Crystal	Space group	Case	Method	Remark	Result	experiment
trigonal RbLiRhF6 (rubidium lithium rhodium fluoride)	P312	(11-20) surface plane, 7.9 Å thick layer	DFT-r2SCAN	-	surface energy 0.80 J/m2	-
trigonal Ba3AlSn2O9 (barium aluminum tin oxide)	P-3m1	neutral point defect Vac_Sn, supercell size: 30 atoms	DFT-r2SCAN	-	density of states within about 0.4 eV of the Fermi level 0.821 states/eV per atom	-
tetragonal CaRuIrSi2 (calcium ruthenium iridium silicide)	I-4m2	(100) surface plane, 4.1 Å thick layer	r2SCAN+SOC	-	surface energy 2.04 J/m2	-
hexagonal intermetallic Co4PtNi	P6/mmm	-	PET-OMat-S (machine-learned potential)	without LO-TO splitting	highest zone-center phonon 277 cm-1	-
rhombohedral intermetallic Cs5CuBi2	R-3m	-	DFT-PBEsol	-	calculated band gap 0.47 eV	-
hexagonal Ti3Hf3Ge2Si(10-10) surface	P-62m	12.1 Å thick layer	vdW-DF3-opt2	doubtful: it includes the strain energy of another functional's geometry	surface energy 2.43 J/m2	-
tetragonal Ir3NiSi2 (iridium nickel silicide)	P-4m2	point defect As_Si, 1/8 substitution	DFT (LDA)	-	density of states within about 0.4 eV of the Fermi level 0.608 states/eV per atom	-
triclinic CuC4NH3I	P-1	-	r2SCAN+D3(BJ)	doubtful	hole mass (harmonic mean over directions) 2.135 m_e	-
monoclinic La2I5 (lanthanum iodide)	P2_1/m	(001) surface plane, 14.7 Å thick layer	DFT-HSE06	doubtful: this k-mesh is coarse for a metal	work function 3.97 eV	-
cubic Sc2O3	-	point defect Lu_Sc (site 1 of 2), 1/16 substitution	WC	-	calculated widest gap near the Fermi level 3.776 eV; calculated gap between filled and empty levels 3.776 eV	undoped Sc2O3 (Ia-3): band gap = 5.7 eV
tetragonal Rb2AgAuH6 (rubidium silver gold hydride)	I4/mmm	(100) surface plane, 11.7 Å thick layer	DFT-HSE06	-	ionization potential 5.20 eV	-
monoclinic MgBe2Te3 (magnesium beryllium telluride)	Cc	-	PET-OMat-S+D3(BJ) (machine-learned potential)	-	bulk modulus 51 GPa	-
orthorhombic ZrGeSeTe3	Cmc2_1	sheet, layer count 1	HSE06+D3	-	ionization potential 5.24 eV	-
tetragonal In4Ga3AlSe8 (indium gallium aluminum selenide)	P-42m	point defect Zn_In, 1/8 substitution	r2SCAN+rVV10	-	substitution energy 0.99 eV	-
Na2CdSnCl6	R3	S substituting for Cl (site 1 of 2), 1 in 24	ωB97X	-	calculated gap between filled and empty levels 5.587 eV; net spin moment of the cell 1 μB; largest spin moment on one atom 0.293 μB	-
NbMoSeTe3	P3m1	V substituting for Nb, 1 in 4	HSE12	-	net spin moment of the cell 2.001 μB; largest spin moment on one atom 2.053 μB	-
tetragonal Na4InBr5 (sodium indium bromide)	I4/m	-	DFT-HSE06	-	formation energy -1.53 eV/atom	-
NbVC	C2/m	-	DFT-PBEsol	without LO-TO splitting	highest zone-center phonon 719 cm-1	-
monoclinic Ge4SeTe3	Cm	neutral point defect Vac_Te (site 1 of 3), supercell size: 32 atoms	GW (G0W0 from r2SCAN)	-	calculated widest gap near the Fermi level 0.363 eV; calculated gap between filled and empty levels 0.363 eV	-
hexagonal MgCo6P4 (magnesium cobalt phosphide)	P-6m2	point defect S_P (9-fold site), 1/12 substitution	DFT-r2SCAN	-	density of states within about 0.4 eV of the Fermi level 0.555 states/eV per atom	-
LaBSiO5 stillwellite	P3_1	neutral point defect Si_i, 24-atom host supercell, chemical potentials taken from the elemental phases	DFT-PBEsol	-	formation energy 4.88 eV	-
monoclinic AcMgGeI	C2/m	-	B3PW91	-	calculated band gap 1.79 eV	-
hexagonal NaZnP (sodium zinc phosphide)	P6_3/mmc	neutral point defect Vac_Na, 24-atom host supercell, chemical potentials taken from the elemental phases	DFT-PBEsol	doubtful	formation energy 1.89 eV	-
monoclinic V2MnBr6 (vanadium manganese bromide)	C2/m	sheet, 2-layer slab	HSE12	not the ground state	largest spin moment on one atom 4.594 μB	-